First-principles data

## Sn4HgSeTe4 (I4mm)
DFT (LDA) results
formation energy: -0.23 eV/atom